Computed values

With EAM (force field), we obtain for W8Pt (I4/mmm) (at 8 GPa) a cell volume per atom of 16 Å³/atom.